| Formula | Symmetry | Theory | Calculated band gap [eV] |
|---|---|---|---|
| C8H10N6O5 | P2_1 | HSE06 | 3.4 |
| Sr3Pd3Zn | C2/m | r2SCAN | 0.0 |
| Sr2NiPt3Ga4 | P-4m2 | r2SCAN | 0.0 |
| Tl4CeY3S8 | R-3m | HSE06 | 2.1 |